First-principles data

Q: What does HSE06-D3(BJ)//r2SCAN+rVV10 with a ωB97M-V cluster correction give for the etch step (*Si)SiH3 + H(g) → *Si• + SiH4(g) (H• breaking the last Si-Si back bond) on Si(111) surface with each topmost Si atom bonded to one H atom (1.15 nm² supercell) (remark: not checked against measurements)?
A: The reaction energy from separated reactants to separated products is -0.92 eV, the reaction energy from separated reactants to adsorbed products is -1.16 eV and the desorption energy of the gas-phase product is 0.24 eV.

Q: What does RPBE//rev-vdW-DF2 give for the reaction MoO2F2* + Al* → MoO2F* + AlF* on Mo(110) (remark: this method puts whole depositions too far uphill)?
A: The surface reaction energy ΔE, each adsorbate in its own cell is -1.11 eV.

Q: What does rev-vdW-DF2 give for the reaction cyclo[CH2CH2CH2CH2CH2CH2]* → cyclo[CH2CH2CH2CH2CH2CH]* + H* on Mo/N-terminated β-Mo2N(001) (remark: not checked against measurements)?
A: The surface reaction energy ΔE, each adsorbate in its own cell is -0.13 eV.

Task: estimate the rev-vdW-DF2 result for the reaction CH2C(C)CH2* → CH2C(C)CH* + H* on Al-terminated RuAl(100) precovered with 1.9 tmm per nm² (1.07 nm² cell, tmm: trimethylenemethane) (remark: not checked against measurements).
Answer: surface reaction energy ΔE, each adsorbate in its own cell 1.37 eV

Q: What does r2SCAN+rVV10//rev-vdW-DF2 give for Ir(CH2CHCH2)2(ads) → Ir(CH2CHCH2)(CH2CHCH)(ads) + H(ads) on the Ir(111) surface (remark: this method puts whole depositions too far uphill)?
A: The surface reaction energy ΔE, each adsorbate in its own cell is -0.47 eV.

Q: What does r2SCAN+rVV10 give for the reaction Ru(tmm)(CO)3 → Ru(tmm)(CO)2* + CO* (Ru(tmm)(CO)3 = tricarbonyl(trimethylenemethane)ruthenium) at a full inhibitor layer of ethanethiol (bound by EtSH → C2H5S* + ½ H2; 6.3 per nm²), less one molecule per cell, on clean (0001) facet of Ru (1.57 nm² surface unit cell) (remark: not checked against measurements; a spectator ligand has slipped on or left its metal; the inhibitors move aside, over an unknown barrier)?
A: The ΔEr for forming the adsorbed products from the non-interacting reactants is 0.15 eV.

Task: estimate the RPBE//rev-vdW-DF2 result for the reaction Al(N(CH3)2)2F* → Al(N(CH3)2)2* + F* on Al-terminated Al3Ti(110) (remark: this method puts whole depositions too far uphill).
Answer: surface reaction energy ΔE, each adsorbate in its own cell 0.37 eV

Task: estimate the optB88-vdW//rev-vdW-DF2 result for the reaction Sc(N(CH3)2)2* + H* → Sc(N(CH3)2)* + HN(CH3)2* on Al/Sc-terminated Al3Sc(111) (remark: this method puts whole depositions too far uphill).
Answer: surface reaction energy ΔE, each adsorbate in its own cell 0.78 eV

Task: estimate the RPBE//rev-vdW-DF2 result for the reaction cyclo[C(CH3)(O)CHCHCHCH]* → (MeCp)* + O* on Rh(211) (remark: not checked against measurements).
Answer: surface reaction energy ΔE, each adsorbate in its own cell -1.12 eV

Task: estimate the r2SCAN+rVV10//rev-vdW-DF2 result for the surface reaction MoOCl4* + H* → MoOCl3* + HCl* on the Si-terminated (112) surface of tetragonal MoSi2 (remark: this method puts whole depositions too far uphill; the surface itself rearranges).
Answer: surface reaction energy ΔE, each adsorbate in its own cell 0.45 eV

Q: What does optB88-vdW//r2SCAN+rVV10 give for the reaction Si(nBu)(OH)3 → C4H11O3Si* + H* (by O-H scission; Si(nBu)(OH)3 = butyltrihydroxysilane) on amorphous HfO2 surface bearing 6.7 OH groups per nm² (1.19 nm² surface unit cell) (remark: not checked against measurements; one patch of a glass that a learned potential made; other bonds change too; the product is barely a minimum)?
A: The ΔEr for forming the adsorbed products from the non-interacting reactants is -1.64 eV.

Q: What does r2SCAN+rVV10 give for the reaction O-H* + GeCl4 → O-GeCl3* + HCl on dehydrated a-SiO2 (1.4 free OH nm⁻², strained and exposed Si) (1.45 nm² surface unit cell) (remark: not checked against measurements; one patch of a glass that a learned potential made; the slab has a lower form)?
A: The ΔEr for forming the adsorbed products from the non-interacting reactants is -0.36 eV, the reaction energy from the separated reactants to the separated products is -0.08 eV and the desorption energy of the gaseous by-product is 0.27 eV.

Q: What does rev-vdW-DF2//r2SCAN+rVV10 give for the reaction HfCl4 → HfCl3* + Cl* at a full inhibitor layer of methanethiol (bound by MeSH → CH3S* + ½ H2; 8.1 per nm²), less one molecule per cell, on clean (110) facet of W (1.48 nm² surface unit cell) (remark: not checked against measurements; a product has no bond to the surface, and might desorb; other bonds change too; the inhibitors move aside, over an unknown barrier; the reference layer relaxed to a lower form)?
A: The ΔEr for forming the adsorbed products from the non-interacting reactants is -0.57 eV.

Task: estimate the HSE06-D3(BJ)//r2SCAN+rVV10 result for the reaction BuSH → SBu* + H* (by S-H scission, opening one of the surface's Si-Ge bonds; BuSH = butanethiol) on Si0.5Ge0.5(100), with OH on each dimer's Si and H on its Ge, on alternate sides of the row (1.22 nm² surface unit cell) (remark: not checked against measurements; one random arrangement of the alloy).
Answer: ΔEr for forming the adsorbed products from the non-interacting reactants -0.85 eV

Q: What does RPBE//rev-vdW-DF2 give for the reaction Hf(N(CH3)2)* + H* → Hf* + HN(CH3)2* on Si-terminated HfSi(210) (axes b < c < a) (remark: this method puts whole depositions too far uphill)?
A: The surface reaction energy ΔE, each adsorbate in its own cell is 0.41 eV.

Q: What does r2SCAN+rVV10//rev-vdW-DF2 give for SiHN(C(CH3)(NCH3))(CH3)* → SiN(C(CH3)(NCH3))(CH3)* + H* on the Cu(111) surface (remark: not checked against measurements)?
A: The surface reaction energy ΔE, each adsorbate in its own cell is -0.07 eV.

Q: What does RPBE//rev-vdW-DF2 give for the reaction Al(CH3CH(CH2)CH3)3* → Al(CH3CH(CH2)CH3)2* + CH3CH(CH2)CH3* on Al-terminated Al3Ta(110) (remark: this method puts whole depositions too far uphill)?
A: The surface reaction energy ΔE, each adsorbate in its own cell is -0.38 eV.

Q: What does rev-vdW-DF2//r2SCAN+rVV10 give for the reaction O-H* + HfCp(NMe2)3 → O-Hf(C5H5)(NMe2)2* + HNMe2 (HfCp(NMe2)3 = (cyclopentadienyl)tris(dimethylamido)hafnium) on β-Si3N4(0001) with 6.0 OH and 6.0 NH per nm² (1.50 nm² cell) (remark: not checked against measurements; the slab has a lower form)?
A: The reaction energy from the separated reactants to the separated products is -1.39 eV.

Task: estimate the rev-vdW-DF2 result for the decomposition Al(CH3)I2* → Al(CH3)I* + I* over Al-terminated γ-TiAl(110) (remark: this method puts whole depositions too far uphill).
Answer: surface reaction energy ΔE, each adsorbate in its own cell 0.00 eV

Q: What does rev-vdW-DF2 give for the reaction Ni(acac)* → Ni* + acac* on Al/Ni-terminated NiAl(110) precovered with 6.4 O per nm² (0.94 nm² cell, acac: acetylacetonate) (remark: this method puts whole depositions too far uphill; the surface itself rearranges; the search may have missed a lower arrangement of the layer)?
A: The surface reaction energy ΔE, each adsorbate in its own cell is 0.28 eV.

Task: estimate the optB88-vdW//rev-vdW-DF2 result for the elementary step CH2CC* + * → CHCC* + H* on Mo5Si3(110) with Si termination (remark: not checked against measurements).
Answer: surface reaction energy ΔE, each adsorbate in its own cell 0.14 eV

Task: estimate the r2SCAN+rVV10//rev-vdW-DF2 result for the reaction Ir(C2H4)2(Cp)* → Ir(C2H4)(Cp)* + C2H4* on Al/Ir-terminated IrAl(110) (remark: this method puts whole depositions too far uphill).
Answer: surface reaction energy ΔE, each adsorbate in its own cell -2.63 eV

Task: estimate the optB88-vdW//r2SCAN+rVV10 result for the reaction MoOF4 → MoOF3* + F* at a full inhibitor layer of acetic acid (bound by AcOH → C2H3O2* + ½ H2; 5.6 per nm²) on bare TiN(100) (1.78 nm² cell) (remark: not checked against measurements; other bonds change too; the inhibitors move aside, over an unknown barrier).
Answer: ΔEr for forming the adsorbed products from the non-interacting reactants -1.04 eV

Q: What does rev-vdW-DF2 on r2SCAN+rVV10 geometries give for the reaction As-As + H2O → As-OH + H-As of one molecule with one As-As bond in vitreous As2Se3 (at one 2.57 Å bond picked as typical, with the attacked As bonded to 2 Se and 1 As, and the leaving As to 2 Se and 1 As at angles of 96° and 97° to the bond) (remark: the same calculation in r2SCAN+rVV10 missed its lab check on reaction energies; a learned potential made the glass)?
A: The overall reaction energy from the free gas molecule and guest-free glass to the product (negative if downhill) is 0.75 eV.